Computed values

interstitial O at the coincidence heterointerface joining Al-terminated θ-phase CuAl$_{2}$(001) to N-terminated WC-structured TaN(0001), site of lowest segregation energy, one solute atom per 1.08 nm², near-coincidence match of 3:15 surface cells, in-plane rotation 15°, misfit accommodated by straining TaN 0.1% and -3.7%; r²SCAN (remark: an idealized interface, with no sites tried inside the TaN); shortest O-Al distance from the solute: 1.86 Å; Bader charge of the O solute: -1.83 e; Voronoi volume of the O solute: 10.3 Å³